First-principles data

ordered InTe$_{0.5}$S$_{0.5}$ in Ima2 was studied in DFT (LDA) (remark: doubtful: the cell and its end members may not have kept one structure), where its ΔH$_{mix}$ relative to InTe (I4/mcm) and InS (I4/mcm) equals 26.36 meV atom⁻¹.